Computed values

Calculations on the (10-10) face of Rh<sub>2</sub>Pd<sub>7</sub> (P-31m, #162) (16.3 Å film) with DFT (PBEsol) yield a N(E) within ~0.2 eV of E<sub>F</sub> of 2.058 states/eV per atom.

Calculations on Cu<sub>3</sub>Sn (P6<sub>3</sub>/mmc, #194) with HISS yield a N(E) within ~0.2 eV of E<sub>F</sub> of 0.195 states/eV per atom.

Calculations on the (010) surface of Hf2NbVN4 (Cm) (6.2 Å film) with HSE06 hybrid DFT yield a N(E) within ~0.2 eV of E<sub>F</sub> of 0.222 states/eV per atom.

Calculations on the (10-11) face of VMo<sub>6</sub> (R-3m, #166) (3.7 Å film) with r2SCAN+rVV10 yield a N(E) within ~0.2 eV of E<sub>F</sub> of 1.052 states/eV per atom.

With HSE06 hybrid DFT, we obtain for TiRu<sub>3</sub>Al<sub>2</sub> (Cmmm, #65) a N(E) within ~0.2 eV of E<sub>F</sub> of 0.427 states/eV per atom.

Calculations on the (11-20) face of Hf<sub>4</sub>AuSnN<sub>2</sub> (P-6m2, #187) (6.5 Å film) with r2SCAN meta-GGA yield a N(E) within ~0.2 eV of E<sub>F</sub> of 0.530 states/eV per atom.

With optB88-vdW, we obtain for the (11-20) face of La<sub>2</sub>RuSi (R3m, #160) (8.4 Å film) a N(E) within ~0.2 eV of E<sub>F</sub> of 1.061 states/eV per atom.

With vdW-DF-C09, we obtain for the (110) face of RhCu<sub>4</sub>Al<sub>5</sub> (P4/m, #83) (13.9 Å film) (remark: doubtful) a N(E) within ~0.2 eV of E<sub>F</sub> of 0.312 states/eV per atom.

With HSE06 hybrid DFT, we obtain for a (001) thin film of ZrTaSi (about 7 Å thick (on the ordered crystal's own axes)) a N(E) within ~0.2 eV of E<sub>F</sub> of 0.508 states/eV per atom.

Calculations on the (001) face of TiTaO<sub>4</sub> (P2<sub>1</sub>/c, #14) (10.1 Å film) with DFT (PBEsol) yield a N(E) within ~0.2 eV of E<sub>F</sub> of 0.326 states/eV per atom and a largest on-site spin moment of 0.000 μB.

Calculations on the (110) surface of Rh8In (I4/mmm) (11.5 Å film) with r2SCAN meta-GGA yield a N(E) within ~0.2 eV of E<sub>F</sub> of 1.536 states/eV per atom.

Calculations on the (010) face of Ni<sub>2</sub>GaS<sub>3</sub> (Cc, #9) (10.8 Å film) with r2SCAN meta-GGA yield a N(E) within ~0.2 eV of E<sub>F</sub> of 0.709 states/eV per atom.

Calculations on the (11-20) face of La<sub>2</sub>PtSe (P6<sub>3</sub>/mmc, #194) (10.3 Å film) with r2SCAN meta-GGA yield a N(E) within ~0.2 eV of E<sub>F</sub> of 0.698 states/eV per atom.

Calculations on a (101) thin film of MnFe<sub>2</sub>Al<sub>3</sub> (about 8 Å thick ({310} on the underlying cubic axes), with In for the outermost Al) with optB86b-vdW yield a N(E) within ~0.2 eV of E<sub>F</sub> of 1.084 states/eV per atom, a spin polarisation near the Fermi level of -52.47 % and a largest on-site spin moment of 2.724 μB.

With r2SCAN meta-GGA, we obtain for a (11-20) thin film of NiSnBi (about 8 Å thick (on the ordered crystal's own axes)) (remark: doubtful) a N(E) within ~0.2 eV of E<sub>F</sub> of 0.422 states/eV per atom.

Calculations on the (001) face of Mg<sub>4</sub>CuGa (C2/c, #15) (9.5 Å film) with DFT-LDA yield a N(E) within ~0.2 eV of E<sub>F</sub> of 0.415 states/eV per atom.